Simulation summary

Cu2PtMn (P4/mmm, no. 123) by PBEsol+DMFT -> largest persistent d-electron local moment in the paramagnet 3.813 μ_B, maximum equal-time d-shell moment 3.916 μ_B
MnTiAs (P-62m, no. 189), uud spin arrangement by LDA+SOC -> magnetic moment 0.06 μB/atom